{"formula": "reaction Ru(acac)2(CO)2* → Ru(acac)2(CO)* + CO* on Ru(0001)", "case": "acac: acetylacetonate", "xc": "rev-vdW-DF2", "Ru-C distance in the transition state (breaking bond) [Å]": 2.38, "magnitude of the transition state's imaginary frequency (rigid slab) [cm-1]": 62, "net Bader charge on the adsorbate in the transition state [e]": -1.10, "zero-point correction to the forward barrier [eV]": 0.04}